Calculated properties

According to HSE06, tetragonal ScYN2 (P4/mmm, no. 123) (1 + 1 superlattice) has a computed E_gap of 0.98 eV.
At the MACE-MPA-0 (machine-learned potential) level, tetragonal HfCo2SiGe (P4/mmm, no. 123) (2 + 2 superlattice) shows an E_f of -0.59 eV per atom.
According to r²SCAN, CrB-type yttrium monosilicide (Cmcm, no. 63) has a mean atomic volume of 21.7 Å³ per atom.
At the GFN1-xTB (tight binding) level, monoclinic Zr8TeSe2S (Cm, no. 8) (1 + 1 superlattice) shows a DOS near E_F (about ±0.4 eV) of 4.231 states/eV per atom.
According to r²SCAN, tetragonal ZnCo4Fe2Si (P4/nmm, no. 129) (2 + 2 superlattice) has a DOS near E_F (about ±0.4 eV) of 0.394 states/eV per atom, a spin polarization near E_F of -11.68 %, a modulus of rigidity (Hill average) of 107.7 GPa, an E_VRH of 275.6 GPa, a highest spin magnetic moment among all atomic sites of 2.952 μ_B and an orbital contribution to the magnetic moment of the most magnetic element of 0.039 μ_B.
According to PET-OMat-S (machine-learned potential), tetragonal WVLa2N4 (P4/mmm, no. 123) (1 + 1 superlattice) has a bulk modulus B_0 of 169 GPa.
According to PBEsol+SOC, tetragonal Gd2SbO2 (I4/mmm, no. 139) has a DOS near E_F (about ±0.4 eV) of 0.158 states/eV per atom, a highest spin magnetic moment among all atomic sites of 6.727 μ_B and a maximum magnitude of the site-projected orbital moment of 0.026 μ_B.
At the PBEsol level, MgIrRuCoC (Pmm2) (2 + 2 superlattice) shows an average distance d_avg from Ir to the 2 nearest atoms of 2.020 Å.
According to LDA, tetragonal CaGeN (P4/nmm, no. 129) has a computed E_gap of 0.00 eV.
At the DD-r²SCANH level, Cs2MnCdBr6 (P-3m1) (1 + 1 superlattice) shows a magnetic moment of 0.50 μB/atom.
According to PET-MAD-S 1.6 (machine-learned potential), tetragonal Al2Zn2Y (P4/nmm, no. 129) has a modulus of rigidity (Hill average) of 42.71 GPa, an E_VRH of 109.2 GPa, an elastic tensor component C11 of 140.5 GPa, an elastic tensor component C12 of 48.89 GPa, an elastic tensor component C13 of 58.98 GPa and an elastic tensor component C33 of 122.9 GPa.
At the SevenNet-l3i5 (machine-learned potential) level, trigonal gadolinium indate (P3m1, no. 156) (1 + 1 superlattice) shows an E_f of -2.39 eV per atom.
According to PET-MAD-S 1.6 (machine-learned potential), tetragonal WZr2Ge2 (P4/mbm, no. 127) has a bulk modulus B_0 of 142 GPa.
At the PBEsol level, orthorhombic TaSi (Pnma, no. 62) shows a mean atomic volume of 15.1 Å³ per atom.
At the PET-MAD-S 1.6 (machine-learned potential) level, orthorhombic WMoBC2 (Imm2, no. 44) (1 + 1 superlattice) shows a bulk modulus B_0 of 318 GPa.
At the r²SCAN level, tetragonal GaIr2Mo (P4/mmm, no. 123) shows a ρ of 15.94 g/cm³, an average nearest-neighbour interatomic distance of 2.653 Å, a lattice parameter along the a axis of 2.839 Å, a c of 7.111 Å and an average distance d_avg from Mo to the 12 nearest atoms of 2.773 Å.